crystal & symmetry & functional & near-Fermi-level density of states (DOS, window half-width ≈ 0.4 eV) [states/eV per atom] & spin polarization near the Fermi level [%] & largest on-site spin moment [μB] \\
\hline
ScCu2O4 & I41/a & DFT-PBEsol & 0.418 & 26.18 & 0.209 \\